Simulation summary

When B on C's site next to Be on Si's site in 4H-SiC [P63mc] is calculated with r2SCAN meta-GGA (remark: B_C–Be_Si can rearrange into a lower defect), the lowest energy found relative to the nearest pair (charge -3, 3.61 Å apart) is -0.92 eV.
We ran r²SCAN+rVV10 with HSE06 band edges on Zn on the Se site in ordered Mg0.5Zn0.5Se [No. 33] (Wyckoff site 4a, x = 0.07, y = 0.62, z = 0.37) (remark: further charges may be stable) and found that its unpaired electrons (charge +2) is 0.00, its unpaired electrons (charge +1) is 1, its unpaired electrons (charge 0) is 0.00 and its unpaired electrons (charge -1) is 1.